r²SCAN+rVV10 run on hydroxylated α-Al₂O₃(0001) with a bridging OH density of 15.3 nm⁻², band of the Ti-O stretch of O bonded to two Al and Ti (mixed with the Al-O stretch of O bonded to two Al and Ti; one mode per cell) at the reacting site after the step O-SiMe3* + TiCl4 → O-TiCl3* + SiMe3Cl (earlier: SiMe3(NMe2) binds at O-H and loses NMe2 as HNMe2), simulation cell of 1.4 nm² (remark: not checked against measurements; the product may have lower forms) finished: infrared intensity (per cell, field normal to the surface) = 98 km/mol
DD-PBE0 on HSE06 geometries run on beta-SiC, Au_Si defect, 3C polytype, charge 0, spin 3/2, about Td symmetry, nucleus: Si with 4 C at 1.88 to 1.89 Å, 5.34 Å from the atom with the most spin, mean of 12 alike (remark: the isotropic part lacks core polarization) finished: isotropic ²⁹Si hyperfine coupling a = 0.66 MHz, axial ²⁹Si hyperfine coupling b (A∥ = a + 2b) = -0.12 MHz
RPBE run on interfacial Mo at coincident Ru(0001)/w-AlN(000-1) (N-terminated), area per solute 0.76 nm², supercell with 4:3 surface cells, rotation angle 30°, in-plane strains in AlN of 0.5% and 0.5% (remark: the same calculation in r2SCAN missed its lab check; an idealized interface, with no sites tried inside the AlN; includes a transfer of charge that parted faces wouldn't have) finished: Rice-Wang change in the work of separation per solute atom (negative if embrittling) (solute on the AlN fracture surface) = -1.36 eV
r²SCAN on HSE06 geometries run on alpha-quartz SiO₂ in P3₂21, Zr_Si-C_Si, charge +1, spin 1/2, about C1 symmetry, nucleus: O with 2 Si at 1.60 to 1.63 Å, 2.52 Å from the atom with the most spin (remark: in a test radical the isotropic part was over 25% off the all-electron value) finished: isotropic ¹⁷O hyperfine coupling a = -6.72 MHz, axial ¹⁷O hyperfine coupling b (A∥ = a + 2b) = -15.0 MHz